When a trigonal tellurium(10-11) slab [P3221] (8.4 Å slab) is calculated with DFT (PBE), the work function φ is 4.63 eV. In the lab, Te (P3121) shows a work function of 5 eV (photoelectric).
When a neutral N vacancy (V_N) (site 6 of 8) in Sn3GeSi2N8 [Pm] (supercell of 28 atoms) is calculated with DFT (PBE) (remark: doubtful), the total spin moment ms of the cell is 0.058 μ_B and the highest spin moment of any atom is 0.014 μ_B.
We ran DFT (PBE) on Nb4C3N [Pm-3m] and found that its N(E) within ~0.4 eV of EF is 0.404 states/eV per atom.
When a Hf2Ti2CN3(11-20) slab [R-3m] (6.3 Å slab) is calculated with DFT (PBE), the mean nearest-neighbour (NN) spacing is 2.083 angstrom, the slab thickness d between the centres of the outermost atoms is 4.739 angstrom and the minimum interatomic distance is 1.997 angstrom.
When a neutral B vacancy (V_B) (3-fold site) in Ta3B4 [Immm] (B-rich case, periodic cell with 35 atoms) is calculated with DFT (PBEsol), the formation enthalpy is 1.04 eV.
When a neutral Al-on-Ga antisite (Al_Ga) in CuAu-I Ga0.5Al0.5As (32-atom cell, chemical potentials of the pure elements) is calculated with PBE+D3(BJ) (remark: doubtful: it includes the strain energy of another functional's geometry), the formation enthalpy is -0.22 eV.
We ran r2SCAN meta-GGA on neutral H at an interstitial site (H_i) in ordered Mg0.5Cd0.5Se [P3m1] (supercell of 36 atoms) (remark: doubtful: the moment doesn't fit the electron count, so bands are partly filled on this k-mesh) and found that its theoretical largest energy gap near the Fermi level is 1.515 eV and its theoretical HOMO-LUMO gap is 0.000 eV.
We ran DFT (PBE) on a neutral Cd vacancy (V_Cd) in cadmium(II) sulfide [I-4m2] (32-atom supercell at +2% (001) epitaxial strain) (remark: doubtful: the moment doesn't fit the electron count, so bands are partly filled on this k-mesh) and found that its total spin moment ms of the cell is 0.888 μ_B and its highest spin moment of any atom is 0.110 μ_B.
We ran DFT (PBE) on a two-dimensional structure of Bi2Sb4Se9 and found that its conduction band minimum below the vacuum level is 5.00 eV.
When a neutral Si-on-Ge antisite (Si_Ge) (site 2 of 2) in Si2CGe [P3m1] (supercell of 32 atoms) is calculated with RPBE, the N(E) within ~0.4 eV of EF is 0.143 states/eV per atom.
We ran DFT (PBEsol) on a Co-for-Ga substitution (Co_Ga) in GaAlO3 [R-3] (substituted fraction x = 1/8) and found that its a-axis length is 4.884 angstrom, its c-axis lattice parameter is 13.26 angstrom, its ⟨d⟩ from the doped site to its 6 NNs is 2.020 angstrom and its per-atom volume change ΔV/V0 is 0.086 %.
When a Zr2NbMoC4(010) slab [C2/m] (4.8 Å slab) is calculated with DFT (PBE), the theoretical bandgap is 0.00 eV.
When tantalum(V) oxide [Pbam] is calculated with DFT (PBE), the E_form is -2.80 eV atom⁻¹. When Ta2O5 (phase not stated) is measured, the formation enthalpy is -486 kcal/mol (298 K).
When Al3BAs4 [P3m1] is calculated with MACE-MPA-0 (machine-learned potential), the V/N is 21.3 Å^3/atom.
When an orthorhombic calcium manganese oxide(100) slab (10.7 Å slab) is calculated with r2SCAN meta-GGA (remark: not the ground state), the ionisation energy is 6.09 eV.
We ran PET-MAD-S 1.6 (machine-learned potential) on Zr2N [P42/mnm] and found that its V/N is 16.2 Å^3/atom.